Compound; Symmetry; System; Theory; Remark; Result
vacancy-ordered double perovskite potassium hexachloropalladate(IV); -; -; HSE06 hybrid DFT; -; theoretical direct band gap 2.23 eV
GeNi4P; No. 11; -; r2SCAN meta-GGA; -; volume 11.4 Å³/atom
BaHNaTe; No. 187; (11-21) slab; r2SCAN+rVV10; -; E_surf 0.48 J m⁻²
LiPPt3; No. 189; (21-31) slab; r2SCAN meta-GGA; -; E_surf 1.18 J m⁻²
Pb2GaF7; P-1; -; r2SCAN, on the structure from r2SCAN, of the electrons alone; -; "r2SCAN refractive index 1.696; r2SCAN birefringence 0.044"
WSe2: monolayer WSe2 with 2 O added and 1 Se removed, structure ba8b6a; -; -; our DFT code (PBEsol); -; energy difference ΔE with respect to the starting configuration 0.00 eV
zinc-doped GaSb with a dopant concentration of 10^18 cm⁻³, grown at 400 °C and anion share 0.5; -; -; VASP (PBEsol with hybrid band edges); -; "log10 hole carrier concentration (cm-3) 18.01; log10 of the number of compensating elementary charges per cm³ 12.5; log₁₀ of the solute saturation concentration in cm⁻³ 19.96; dopant supersaturation -0.591 eV"
Ca2O4Ti; No. 14; -; r2SCAN meta-GGA; -; magnetic moment 0.00 μ_B/atom
Cu4Si2U; No. 65; -; r2SCAN meta-GGA; -; "D_calc 8.91 g/cm³; energy relative to competing phases 35 meV per atom; E_coh per atom 4.61 eV per atom; DOS at EF 0.44 per eV per atom"
NbPt; No. 63; (001) slab; DFT (PBE); -; E_surf 2.25 J m⁻²
Br6Pb2Pd; No. 14; -; HSE06 hybrid DFT; -; theoretical VBM–CBM gap 2.39 eV
ReMnRh2; P4/mmm; -; r2SCAN meta-GGA; -; "largest local moment 3.91 μ_B; net magnetization 0.00 T; absolute value of the spin polarization at EF 0.0 %; energy gain of the FM state over the most stable alternative spin configuration -227 meV per magnetic atom"
F4PbSr; No. 129; -; r2SCAN+rVV10; -; "D_calc 6.22 g/cm³; energy relative to competing phases 7 meV per atom; E_coh per atom 4.86 eV per atom"
GeO2, doped with 10^15.1 cm⁻³ Al, grown at 1100 °C with anion share 0.9 and 10^0 bar of hydrogen, annealed at 1100 °C; -; -; HSE (33% exact exchange) with charged-cell correction; hydrogen from H2 or its compound with the anion, whichever gives it the lower chemical potential; acceptor level EA 0.692 eV
B2 LuMg; Pm-3m; -; r2SCAN meta-GGA; -; "D_calc 6.44 g/cm³; energy relative to competing phases -6 meV per atom; E_coh per atom 3.07 eV per atom; DOS at EF 1.00 per eV per atom"
InP (dopant: Cd, dopant density: 1×10¹⁵/cm³, applied strain: +0.6%); -; -; effective-mass theory with HSE06 parameters and dopant level; the next with an even envelope; spacing to the next energy level 29.0 meV